[ωB97M-V/SMD//B3LYP-D4] process CH3C(O)OOH + Si(OH)3(SiH3) → CH3COOH + Si(OH)3(OSiH3) in the aqueous phase, in pure water, 1 M undissociated molecules, continuum solvation only (remark: checked against only a few measurements): change in Gibbs energy on reaction at 25 °C = -550.3 kJ/mol, Eel(products) − Eel(reactants) = -557.7 kJ/mol